DFT-HSE06 gives HgZnSeS (Cc) (-1.2% uniaxial strain along [010]) a lowest optical-branch frequency at the BZ center (negative for an imaginary mode) of 36.42 cm-1.
DFT-r2SCAN gives Al3B4N7 (R3m) (remark: without LO-TO splitting) a maximum zone-center phonon frequency (no LO-TO splitting) of 1242 cm-1.
DFT-HSE06 gives Ba2PtSe (P4/mmm) a calculated minimum direct energy gap of 1.682 eV.
DFT-r2SCAN gives Sn3SiGe4 (Cm) (at 2 GPa) a lowest optical-branch frequency at the BZ center (negative for an imaginary mode) of 33.92 cm-1.
MACE-MPA-0 (machine-learned potential) predicts that In4SnO8 (C2/m) has a Voigt–Reuss–Hill shear modulus of 42.19 GPa, a polycrystalline Young's modulus (Hill) of 110.7 GPa, a Poisson's ratio from the Hill-averaged bulk and shear moduli of 0.312, a longitudinal sound speed in the polycrystalline material of 5.070 km/s, a transverse sound velocity vt of the polycrystalline aggregate of 2.652 km/s and a θD from elastic constants of 357.9 K.
DFT-r2SCAN predicts that Pd9AlIn2 (Immm) has a mass per unit volume of 10.83 g cm⁻³, an average nearest-neighbor distance ⟨dNN⟩ of 2.694 angstrom, a lattice parameter a of 4.130 angstrom, a b-axis lattice constant of 7.298 angstrom, a unit cell dimension c of 12.36 angstrom and an average nearest-neighbor distance around In (CN = 12) of 2.834 angstrom.
DFT-PBEsol gives ordered Ga0.25Al0.75As (P-43m) (biaxially strained by +3% in the (001) plane) a lowest optical-branch frequency at the BZ center (negative for an imaginary mode) of 82.32 cm-1, a lattice thermal conductivity at 300 K, averaged over x, y and z of 34.80 W/m-K, a lattice thermal conductivity κ⊥ (normal to c) at 300 K of 35.70 W/m-K, a lattice thermal conductivity κL along c at 300 K of 33.01 W/m-K and an average κL at 300 K (isotopically pure) of 35.16 W/m-K.
DFT-r2SCAN predicts that NbVS5 (Pnma) has a lowest optical-branch frequency at the BZ center (negative for an imaginary mode) of -242.1 cm-1.
DFT-PBEsol gives Mg2CdZnO4 (P-4m2) (pressurized to 4 GPa) a mean atomic volume of 12.5 Å³ per atom.
PET-OMAD-S (machine-learned potential) gives LiBiSSe (R3m) a compression modulus of 41 GPa.
DFT-HSE06 predicts that LaPdSb (F-43m) has a lowest optical-branch frequency at the BZ center (negative for an imaginary mode) of 110.8 cm-1.
MACE-MPA-0 (machine-learned potential) predicts that Mg3CdGe8 (R-3m) has an E_form of 0.01 eV atom⁻¹.
DFT-HSE06 gives Bi2O2Te (I4/mmm) (biaxially strained by -1.6% in the (001) plane) (remark: without LO-TO splitting) a maximum zone-center phonon frequency (no LO-TO splitting) of 421 cm-1.
PBEsol+DMFT gives CoPdNi4 (Cmmm) a largest persistent d-electron local moment in the paramagnet of 1.656 μB and a largest instantaneous d-electron local moment of 1.893 μB.
PBEsol+SOC gives MnFePt4Ni4 (P2/m) (remark: not the ground state; doubtful: it includes the strain energy of another functional's geometry) an excess enthalpy over a mechanical mixture of R-3m FePt2Ni2 and R-3m MnPt2Ni2 of 4.075 meV per atom.
optPBE-vdW gives CuAlSeS (Pm) an excess enthalpy over a mechanical mixture of P42/m CuAlSe2 and P42/m CuAlS2 of 1.274 meV per atom.
DFT-HSE06 gives WIr (P4/nmm) an E_form of -0.12 eV atom⁻¹.
DFT-HSE06 predicts that Cd6SeS3Te2 (C2) (remark: without LO-TO splitting) has a maximum zone-center phonon frequency (no LO-TO splitting) of 265 cm-1.
DFT-r2SCAN predicts that BaPdO3 (P6322) has a mean atomic volume of 17.1 Å³ per atom.
DFT-r2SCAN predicts that Ba2Pd3P (Pmm2) has a λ of 0.694 and an electronic mean free path at T = 300 K of 3.015 nm.
DFT-r2SCAN predicts that Cs4TlICl4 (I4/m) has an average electron effective mass of 0.43 m0.
DFT-PBEsol gives Zr2MoPd (P4/mmm) (remark: without LO-TO splitting) a maximum zone-center phonon frequency (no LO-TO splitting) of 235 cm-1.
PBEsol+U gives HfZrRh2As2 (P-4m2) (remark: without LO-TO splitting) a maximum zone-center phonon frequency (no LO-TO splitting) of 238 cm-1.
DFT-PBEsol predicts that La4Ag3Zn (P4/mmm) has a compression modulus of 56 GPa.
WC gives Cd2GeSiBi4 (I-4) an E_form of 0.26 eV atom⁻¹.
DFT-r2SCAN predicts that Li2AcGaSe3S (Cm) has a mean distance d_avg of the 4 nearest atoms from the Ga site of 2.370 angstrom.
DFT-PBEsol gives NaLi2LaP2 (P-3m1) a directional harmonic mean hole mass ⟨1/mh*⟩⁻¹ of 0.494 m0, a Voigt–Reuss–Hill shear modulus of 44.66 GPa, a polycrystalline Young's modulus (Hill) of 104.8 GPa, an elastic constant C11 of 124.1 GPa and an elastic constant C12 of 26.21 GPa.
DFT (LDA) gives PtAg3 (C2/m) a lowest optical-branch frequency at the BZ center (negative for an imaginary mode) of 82.67 cm-1.
DFT-HSE06 gives HgHfO3 (R-3c) an E_form of -2.22 eV atom⁻¹.
MEAM (force field) predicts that C15 TiCo2 (biaxially strained by +2% in the (110) plane) (remark: without LO-TO splitting) has a maximum zone-center phonon frequency (no LO-TO splitting) of 382 cm-1.
DFT-r2SCAN predicts that cubic TiS2 has a lattice parameter a of 9.813 angstrom, a mass per unit volume of 3.149 g cm⁻³ and an average nearest-neighbor distance ⟨dNN⟩ of 2.427 angstrom. Experimentally, TiS2 (P-3m1) has a density of 3.21 g/cm³ (polycrystal).
HSEsol gives Ga2Al2BP5 (R3m) (+1.5% biaxial strain in the (10-10) plane) a calculated band gap Eg of 1.51 eV.